According to r2SCAN+rVV10, RbYCuBr5 in C2/c has a calculated direct band gap of 2.26 eV.
At the HSE06 level, RaAl2O7B2 in R32, No. 155 shows a calculated direct band gap of 6.06 eV, a calculated energy gap including spin-orbit interaction of 6.06 eV and a calculated direct gap Eg,dir with spin-orbit coupling included of 6.06 eV.
At the HSE06 level, BaSn2O3 in C2/c shows a calculated direct band gap of 2.19 eV, a calculated energy gap including spin-orbit interaction of 1.72 eV and a calculated direct gap Eg,dir with spin-orbit coupling included of 2.19 eV.
According to HSE06, MnPb2BaBr8 in P2/m, No. 10 has a calculated direct band gap of 3.75 eV and a calculated energy gap including spin-orbit interaction of 3.12 eV.
According to HSE06, C13H11N3O2S in P-1 has a calculated direct band gap of 4.09 eV and a calculated energy gap including spin-orbit interaction of 4.01 eV.
According to HSE06, Yb4Ge3O9F6 in Cmcm, No. 63 has a calculated direct band gap of 4.60 eV.
At the HSE06 level, RbPuTiCl6 in C2/c shows a calculated direct band gap of 1.66 eV.
According to HSE06, V2Si2O7 in P-1, No. 2 has a calculated direct band gap of 3.26 eV.
At the HSE06 level, double perovskite OsCa3O6 shows a calculated direct band gap of 1.45 eV.
According to HSE06, GeVO4 in Cmmm has a calculated direct band gap of 3.00 eV.
At the HSE06 level, ErSeI in Pmmn (remark: 4f levels left out) shows a calculated direct band gap of 2.99 eV, a calculated energy gap including spin-orbit interaction of 2.76 eV and a calculated direct gap Eg,dir with spin-orbit coupling included of 2.76 eV.
At the r2SCAN+rVV10 level, SnBiKBr6 in P42nm, No. 102 shows a calculated direct band gap of 2.50 eV and a calculated energy gap including spin-orbit interaction of 1.53 eV.
According to r2SCAN, La2OSeCl2 in Pmc21 has a calculated direct band gap of 2.37 eV.
At the HSE06 level, C18H22N4O6 in P-1 shows a calculated direct band gap of 4.56 eV and a calculated energy gap including spin-orbit interaction of 4.48 eV.
According to HSE06, GeAsP in P1, No. 1 has a calculated direct band gap of 1.70 eV and a calculated energy gap including spin-orbit interaction of 1.35 eV.
According to HSE06, Ba3BiRuIrO9 in Cc has a calculated direct band gap of 1.51 eV.
At the r2SCAN+rVV10 level, Bi2Au2RbCs3 in Pm, No. 6 shows a calculated direct band gap of 1.15 eV.
According to r2SCAN, GaZnON in Pmc21, No. 26 has a calculated direct band gap of 0.83 eV.
At the r2SCAN level, CaCuO2 in P4/mmm shows a calculated direct band gap of 1.02 eV.
At the HSE06 level, Y2S3O12 in C2/c, No. 15 shows a calculated direct band gap of 7.42 eV and a calculated energy gap including spin-orbit interaction of 7.37 eV.
At the HSE06 level, HoPaS4 in P2/m (remark: 4f levels left out) shows a calculated direct band gap of 2.63 eV, a calculated energy gap including spin-orbit interaction of 2.15 eV and a calculated direct gap Eg,dir with spin-orbit coupling included of 2.43 eV.
At the HSE06 level, Ag2S2O7 in P-1 shows a calculated direct band gap of 4.65 eV and a calculated energy gap including spin-orbit interaction of 4.38 eV.
At the r2SCAN+U+rVV10 level, RbAg2CrCl8 in P-1 shows a calculated direct band gap of 0.45 eV.
At the HSE06 level, In2LaCsCl6 in R3, No. 146 shows a calculated direct band gap of 4.40 eV and a calculated energy gap including spin-orbit interaction of 4.18 eV.
At the HSE06 level, AlC4N2H4Br3 in C2/c, No. 15 shows a calculated direct band gap of 3.63 eV and a calculated energy gap including spin-orbit interaction of 3.56 eV.
According to HSE06, CdSiP2 in I-42d, No. 122 has a calculated direct band gap of 2.00 eV and a calculated energy gap including spin-orbit interaction of 2.00 eV. Measurements on it find a smallest direct gap of 2.75 eV (chalcopyrite, 300 K, electroreflectance) and a band gap of 2.2 eV (chalcopyrite, 0 K).
At the r2SCAN level, Mg2Sr3P4 in C2/m, No. 12 shows a calculated direct band gap of 0.12 eV.
At the HSE06 level, C18H10F2N2O in P-1, No. 2 shows a calculated direct band gap of 3.78 eV and a calculated energy gap including spin-orbit interaction of 3.78 eV.
According to HSE06, Rb2KTcO4 in I-4 has a calculated direct band gap of 2.57 eV and a calculated energy gap including spin-orbit interaction of 2.21 eV.
According to HSE06, Li5HF4 in R-3m, No. 166 has a calculated direct band gap of 7.08 eV and a calculated energy gap including spin-orbit interaction of 6.50 eV.
At the r2SCAN+rVV10 level, AuGaSe2 in Cc shows a calculated direct band gap of 1.62 eV and a calculated energy gap including spin-orbit interaction of 1.28 eV.
At the HSE06 level, TaHfFeO6 in P42nm, No. 102 shows a calculated direct band gap of 3.68 eV and a calculated energy gap including spin-orbit interaction of 3.62 eV.